crystal & space group & case & functional & result \\
\hline
Bi4Te2Se & #166 & - & PET-OMAD-S+D3(BJ) (machine-learned potential) & softest optical mode frequency at q = 0 (negative if unstable) 37.51 cm-1 \\
Pt3Pd4NiSi8 & #6 & at p = 6 GPa & PET-OMAD-S (machine-learned potential) & volume 14 Å^3/atom \\
HfZr3Ti2N6 & P-3m1 & +3% uniaxial strain along [11-20] & DFT-PBE & electronic DOS in a window of about ±0.4 eV centered on the Fermi energy 0.350 states/eV per atom \\
Fe9Co7 & #221 & uniaxially strained by -1.6% along [110] & MEAM (force field) & volume 12 Å^3/atom \\